DFT results

VF4, Sc substituting for V in a sheet, 1 in 4
functional: r²SCAN
net μ_spin per cell: 2 Bohr magnetons
largest local spin magnetic moment μ_spin: 0.841 Bohr magnetons

MgHgZnTe3 in Imm2, (100) slab, slab thickness = 6.7 Å
functional: GGA-PBE
conduction band minimum below the vacuum level: 3.73 eV

Cs2SnBr2I4 in Imm2
functional: GGA-PBEsol
lattice parameter along the a axis: 8.093 Å
lattice constant b: 11.35 Å
unit cell dimension c: 8.010 Å
ρ: 4.749 g/cc
mean NN distance: 3.036 Å
shortest interatomic contact: 2.639 Å

Ag2Se in Cmcm, (010) slab, slab thickness = 3.9 Å
functional: GGA-PBE
conduction band minimum below the vacuum level: 3.66 eV

SnPb3S4 in Pm-3m
functional: LDA
arithmetic mean of the Voigt and Reuss shear moduli: 33.95 GPa
isotropic Young's modulus in the Voigt–Reuss–Hill (VRH) scheme: 86.86 GPa
polycrystalline Poisson's ratio ν (Hill average): 0.279
longitudinal sound velocity vl (polycrystalline): 3.888 km s⁻¹
shear sound speed (polycrystalline): 2.152 km s⁻¹
Debye temperature derived from elastic moduli: 245.5 K

alpha-SnO in P4/nmm, sheet, 2 layers
functional: PBE+D3(BJ)
ionization potential: 4.52 eV
experiment: SnO (P4/nmm): ionisation energy = 4.65 eV (film, p-type, measured in air, photoelectron spectroscopy in air)

FeSi-type CrSi, (001) slab, slab thickness = 4.5 Å
functional: GGA-PBEsol
remark: doubtful
surface energy: 2.14 J m-2

Cd3HgZn2Te6 in P1
functional: GGA-PBEsol
hole effective mass (harmonic mean over directions): 0.113 m_e
excess enthalpy over a mechanical mixture of Cc Cd2ZnTe3 and Cc Hg2ZnTe3: 0.946 meV atom⁻¹

AlTaO4, slab model of the (001) surface, ~10 Å thick
functional: GGA-PBEsol
ionization potential: 6.82 eV

C54-TiSi2, neutral B_i defect, supercell of 36 atoms
functional: GGA-PBE
electronic density of states near the Fermi level (within about 0.4 eV): 0.308 states/eV per atom

L11 NiCu in R-3m
functional: GGA-PBEsol
Fermi-surface average of vF: 3.555 10⁵ m/s

MgZnSi2O6 in R3
functional: SevenNet-0 (machine-learned potential)
average volume per atom: 9.2 Å³ per atom

HfTi5N6 in P-1
functional: GGA-PBE
electronic density of states near the Fermi level (within about 0.4 eV): 0.414 states/eV per atom

Al2PAs in Pm, neutral P vacancy (site 1 of 3), 24-atom cell
functional: r²SCAN
mean radial shift ⟨Δr⟩ of the defect's first neighbours (negative if inward): -0.122 Å
greatest distance moved by any host atom: 0.355 Å

hexagonal Pt2Si
functional: r²SCAN
electronic density of states near the Fermi level (within about 0.2 eV): 0.199 states/eV per atom

ZrO2 in P4_2/nmc, (100) slab, slab thickness = 16.3 Å
functional: LDA
remark: doubtful: it includes the strain energy of another functional's geometry
surface energy: 1.53 J m-2
experiment: ZrO2 (tetragonal, P42/nmc): mean surface energy = 0.9 J/m² (nanostructure, surface enthalpy, nanocrystalline samples, area from XRD crystallite size, oxide melt solution calorimetry)